Calculated properties

According to DFT-r2SCAN, HoNiCuSi₂ [No. 129] has a formation energy per atom of -0.76 eV atom⁻¹.

At the DFT-r2SCAN level, SrYPd₂(0 0 1) [No. 59] shows a work function φ of 2.20 eV.